Computed values

The initial uptake of Hf(NO3)4 after the inhibitor aniline (100 Pa; a layer with a one-molecule gap in each cell wherever it stays) on bare Cu(111) surface relative to amorphous SiO2 with 4.1 OH nm⁻² (at 10 Pa precursor) was studied in transition-state theory on rev-vdW-DF2//r²SCAN+rVV10 (no better than guessing on published processes) (remark: this method missed its lab check on sticking probabilities; first steps on ideal surfaces, not a film's selectivity; one patch of a glass that a learned potential made; the slab has a lower form; this approach missed its lab check on selectivity; uptake on Cu(111) is rough), where its log10(R_Cu(111)/R_SiO2) for uptake at 150 °C equals 4.7, its log10(R_Cu(111)/R_SiO2) for uptake at 250 °C equals 5.0 and its log10(R_Cu(111)/R_SiO2) for uptake at 350 °C equals 5.2.